According to ωB97M-V//ωB97X-D3(BJ), the gas-phase DI channel e⁻ + GaH2Cl → 2e⁻ + GaHCl⁺ + H (remark: not checked against measurements) has a thermodynamic energy threshold E_thr at 0 K of 10.81 eV.

At the ωB97M-V//ωB97X-D3(BJ) level, the gas-phase dissociative ionization e⁻ + MoH2Cl4 → MoHCl4 + H⁺ + 2 e⁻ (remark: not checked against measurements; the neutral has a lower form) shows a thermodynamic energy threshold E_thr at 0 K of 14.87 eV.

At the r2SCAN-D4//ωB97X-D3(BJ) level, the electron-induced ion-pair dissociation of gaseous GeF3(NH2) into NH2⁺ and GeF3⁻ (remark: not checked against measurements) shows a thermodynamic energy threshold E_thr at 0 K of 11.07 eV.

At the CCSD(T)//ωB97X-D3(BJ) level, the gas-phase dissociative ionization e⁻ + RuMeF → RuF⁺ + CH3 + 2 e⁻ (remark: not checked against measurements) shows a thermodynamic energy threshold E_thr at 0 K of 10.79 eV.

At the PBE0-D3(BJ)//ωB97X-D3(BJ) level, the gas-phase ion-pair formation e⁻ + AlMe(SiH3) → Al(SiH3)⁺ + CH3⁻ + e⁻ (remark: not checked against measurements) shows a thermodynamic energy threshold E_thr at 0 K of 9.55 eV.

At the PBE0-D3(BJ)//ωB97X-D3(BJ) level, the gas-phase ion-pair formation e⁻ + BiBr2 → BiBr⁺ + Br⁻ + e⁻ (remark: not checked against measurements) shows a thermodynamic energy threshold E_thr at 0 K of 7.12 eV.

According to CCSD(T)//ωB97X-D3(BJ), the gas-phase dissociative ionization e⁻ + SiMe(OMe) → SiMe⁺ + OCH3 + 2 e⁻ (remark: not checked against measurements) has a thermodynamic energy threshold E_thr at 0 K of 11.77 eV.

According to PBE0-D3(BJ)//ωB97X-D3(BJ), the gas-phase dissociative ionization e⁻ + isoprene → CH2CHCCH2⁺ + CH3 + 2 e⁻ (parent molecule: 2-methyl-1,3-butadiene) has a thermodynamic energy threshold E_thr at 0 K of 11.29 eV.

According to PBE0-D3(BJ)//ωB97X-D3(BJ), the gas-phase DI channel e⁻ + RuOF2 → 2e⁻ + RuOF⁺ + F (remark: not checked against measurements) has a thermodynamic energy threshold E_thr at 0 K of 13.35 eV.

At the PBE0-D3(BJ)//ωB97X-D3(BJ) level, the gas-phase ion-pair formation e⁻ + TiCpCl → TiCl⁺ + Cp⁻ + e⁻ (remark: not checked against measurements) shows a thermodynamic energy threshold E_thr at 0 K of 9.85 eV.

According to PBE0-D3(BJ)//ωB97X-D3(BJ), the gas-phase dissociative ionization e⁻ + ZrCl3(OiPr) → ZrCl3 + OiPr⁺ (rearranged) + 2 e⁻ (remark: not checked against measurements) has a thermodynamic energy threshold E_thr at 0 K of 10.61 eV.

At the B2GP-PLYP-D3(BJ)//ωB97X-D3(BJ) level, the dissociative attachment process e + MoF2Cl2 → Cl + MoF2Cl⁻ in the gas phase (remark: not checked against measurements) shows a thermodynamic energy threshold E_thr at 0 K of 1.68 eV.

According to ωB97M-V//ωB97X-D3(BJ), the gas-phase dissociative ionization e⁻ + ReOCl → ReO⁺ + Cl + 2 e⁻ (remark: not checked against measurements; a ground state's spin is unsure) has a thermodynamic energy threshold E_thr at 0 K of 13.35 eV.

At the PBE0-D3(BJ)//ωB97X-D3(BJ) level, the gas-phase dissociative electron attachment e⁻ + c-C4HF7 → c-C4F7 + H⁻ (parent molecule: heptafluorocyclobutane) (remark: not checked against measurements) shows a thermodynamic energy threshold E_thr at 0 K of 3.41 eV.

According to r2SCAN-D4//ωB97X-D3(BJ), the gas-phase dissociative ionization e⁻ + ZnCpMe → ZnCp + CH3⁺ + 2 e⁻ (remark: not checked against measurements) has a thermodynamic energy threshold E_thr at 0 K of 13.01 eV.

At the B2GP-PLYP-D3(BJ)//ωB97X-D3(BJ) level, the gas-phase dissociative electron attachment e⁻ + GeHMe2Cl → GeMe2Cl + H⁻ (remark: not checked against measurements) shows a thermodynamic energy threshold E_thr at 0 K of 2.96 eV.